Formula	Case	Method	Remark	Valence band maximum below the vacuum level [eV]
MoSeTe	two-dimensional crystal, -0.75% uniaxial strain in its plane, at right angles to a shortest lattice vector	PBE	doubtful	5.49
molybdenum ditelluride	two-dimensional crystal	AM05	-	4.86